DFT results

According to r²SCAN+SOC, holes in InSe2 [C2/m] (remark: The undoped crystal's own electrons and holes change the coefficient by 10 μV/K or more up to 10¹⁸ per cm³ at 600 K and up to 10¹⁹ at 900 K, and the second set's often at heavier doping and lower temperature too. Those values, of which some even have their sign reversed, hang on the gap, and on giving electrons and holes the same relaxation time. r2SCAN usually makes a gap too narrow. HSE06 gives these bands a gap of 0.87 eV) has a highest power factor over relaxation time (300 K) of 11 ×10¹⁰ W/(m K² s), a highest power factor over relaxation time (600 K) of 27 ×10¹⁰ W/(m K² s) and a highest power factor over relaxation time (900 K) of 44 ×10¹⁰ W/(m K² s).
At the r²SCAN+SOC level, mobile holes (h⁺) in Ca2ScGaS5 [Cmc21] shows a highest power factor over relaxation time (300 K) of 6.7 ×10¹⁰ W/(m K² s), a highest power factor over relaxation time (600 K) of 16 ×10¹⁰ W/(m K² s) and a highest power factor over relaxation time (900 K) of 25 ×10¹⁰ W/(m K² s).
At the r²SCAN+SOC level, electrons in LiBNH5 [Pbca] shows a highest power factor over relaxation time (300 K) of 3.2 ×10¹⁰ W/(m K² s), a highest power factor over relaxation time (600 K) of 9.2 ×10¹⁰ W/(m K² s) and a highest power factor over relaxation time (900 K) of 16 ×10¹⁰ W/(m K² s).
At the r²SCAN+SOC level, free carriers (electrons) in CuSbF6 [Fm-3m] (remark: The undoped crystal's own electrons and holes change the coefficient by 10 μV/K or more up to 10²⁰ per cm³ at 300 K, up to 10²⁰ at 600 K and up to 10²⁰ at 900 K, and the second set's often at heavier doping and lower temperature too. Those values hang on the overlap, and on giving electrons and holes the same relaxation time. r2SCAN can close a real gap. HSE06 gives these bands a gap of 0.42 eV) shows a highest power factor over relaxation time (300 K) of 2.7 ×10¹⁰ W/(m K² s), a highest power factor over relaxation time (600 K) of 6.1 ×10¹⁰ W/(m K² s) and a highest power factor over relaxation time (900 K) of 10 ×10¹⁰ W/(m K² s).